DFT results

Task: estimate the LAK on r2SCAN geometries result for an O atom (bonded to 1 In, 1 Ga and 1 Zn; 3.10 Å from the defect) at interstitial H (charge +1; as a hydroxyl; nearest metals In at 2.6 Å, In at 2.7 Å, Ga at 3.0 Å, Ga at 3.1 Å and Zn at 3.1 Å) in amorphous InGaZnO4 of low density (5.24 g/cm³) (remark: such values missed their lab check; a learned potential made the glass).
Answer: quadrupole coupling C_Q of ¹⁷O 5.71 MHz